r²SCAN run on Sc₂SnSe₄ (space group Cmcm, No. 63) finished: n-type DOS effective mass = 0.75 m₀, effective density of states for electrons at T = 300 K = 1.6e+19 cm^-3, energy difference between the first and second conduction bands = 0.00 eV, hole effective mass m_h* = 0.53 m₀, density of states effective mass of holes = 0.62 m₀, effective density of states in the valence band at 300 K = 1.2e+19 cm^-3
r2SCAN+rVV10 run on Fr₂PtI₆ (space group Fm-3m, No. 225) finished: n-type DOS effective mass = 0.79 m₀, effective density of states for electrons at T = 300 K = 1.8e+19 cm^-3, energy difference between the first and second conduction bands = 1.07 eV, hole effective mass m_h* = 1.2 m₀, density of states effective mass of holes = 4.6 m₀, effective density of states in the valence band at 300 K = 2.5e+20 cm^-3
r2SCAN+rVV10 run on KCaBiCl₆ (space group P-31c, No. 163) finished: n-type DOS effective mass = 2.8 m₀, effective density of states for electrons at T = 300 K = 1.2e+20 cm^-3, energy difference between the first and second conduction bands = 0.00 eV, hole effective mass m_h* = 20 m₀, density of states effective mass of holes = 20 m₀, effective density of states in the valence band at 300 K = 2.3e+21 cm^-3
r²SCAN run on Rb3CaV2O8 (space group C2/m) finished: n-type DOS effective mass = 10 m₀, effective density of states for electrons at T = 300 K = 8.3e+20 cm^-3, energy offset of the next same-spin conduction band = 2.83 eV, hole effective mass m_h* = 7.1 m₀, density of states effective mass of holes = 9.1 m₀, effective density of states in the valence band at 300 K = 6.9e+20 cm^-3
r2SCAN+rVV10 run on BaYAgTe2Se (space group C2/m) finished: n-type DOS effective mass = 0.84 m₀, effective density of states for electrons at T = 300 K = 1.9e+19 cm^-3, energy difference between the first and second conduction bands = 0.34 eV, hole effective mass m_h* = 0.49 m₀, density of states effective mass of holes = 0.69 m₀, effective density of states in the valence band at 300 K = 1.4e+19 cm^-3
r2SCAN+U run on BaLaCrTiO₆ (space group F-43m, No. 216) finished: n-type DOS effective mass = 2.1 m₀, effective density of states for electrons at T = 300 K = 7.7e+19 cm^-3, energy offset of the next same-spin conduction band = 0.34 eV, hole effective mass m_h* = 3.1 m₀, density of states effective mass of holes = 4.1 m₀, effective density of states in the valence band at 300 K = 2.1e+20 cm^-3
r2SCAN+rVV10 run on C₇H₃AgN₂O₆ (space group P2₁/c, No. 14) finished: n-type DOS effective mass = 2.8 m₀, effective density of states for electrons at T = 300 K = 1.2e+20 cm^-3, energy difference between the first and second conduction bands = 0.00 eV, hole effective mass m_h* = 11 m₀, density of states effective mass of holes = 12 m₀, effective density of states in the valence band at 300 K = 9.9e+20 cm^-3
r²SCAN run on BiMgTi(PO₄)₃ (space group R3c, No. 161) finished: n-type DOS effective mass = 31 m₀, effective density of states for electrons at T = 300 K = 4.4e+21 cm^-3, energy difference between the first and second conduction bands = 0.00 eV, hole effective mass m_h* = 4.0 m₀, density of states effective mass of holes = 4.6 m₀, effective density of states in the valence band at 300 K = 2.5e+20 cm^-3
r2SCAN+rVV10 run on RbLaSiTe₄ (space group P2₁/m, No. 11) finished: n-type DOS effective mass = 0.65 m₀, effective density of states for electrons at T = 300 K = 1.3e+19 cm^-3, energy difference between the first and second conduction bands = 0.32 eV, hole effective mass m_h* = 0.53 m₀, density of states effective mass of holes = 0.95 m₀, effective density of states in the valence band at 300 K = 2.3e+19 cm^-3
r2SCAN+rVV10 run on C4H14MnN8O6 (space group P-1) finished: n-type DOS effective mass = 5.7 m₀, effective density of states for electrons at T = 300 K = 3.5e+20 cm^-3, energy offset of the next same-spin conduction band = 2.74 eV, energy of the opposite-spin conduction band minimum above the CBM = 0.02 eV, hole effective mass m_h* = 5.1 m₀, density of states effective mass of holes = 8.0 m₀
r2SCAN+rVV10 run on ordered Hg₀.₅Zn₀.₅Se (space group Pmn2₁, No. 31) finished: n-type DOS effective mass = 0.056 m₀, effective density of states for electrons at T = 300 K = 3.3e+17 cm^-3, energy difference between the first and second conduction bands = 1.14 eV, hole effective mass m_h* = 0.37 m₀, density of states effective mass of holes = 0.71 m₀, effective density of states in the valence band at 300 K = 1.5e+19 cm^-3
r²SCAN run on RaCuSF (space group P4/nmm) finished: n-type DOS effective mass = 0.58 m₀, effective density of states for electrons at T = 300 K = 1.1e+19 cm^-3, energy difference between the first and second conduction bands = 0.05 eV, hole effective mass m_h* = 1.3 m₀, density of states effective mass of holes = 4.4 m₀, effective density of states in the valence band at 300 K = 2.3e+20 cm^-3